DFT results

Crystal; System; Functional; Remark; Carbon–hydrogen bond length [Å]; Shortest C–C bond length [Å]; Longest C–C bond length [Å]; Carbon–magnesium bond length [Å]; Height above the topmost non-hydrogen atom of the adsorbate-free surface [Å]
α-cristobalite SiO₂(101) surface with 4.9 single silanol groups per nm²; "C atom (in C5H5MgO3; bonded to H, 2 C and Mg) of the adsorbed product of the step O-Mg(C5H5)* + O3 → O-Mg(C5H5O3)* (earlier: MgCp2 binds at O-H and loses Cp as CpH), surface coverage 0.61 nm⁻²"; r2SCAN+rVV10; the product may have lower forms; 1.09; 1.47; 1.52; 2.19; 1.8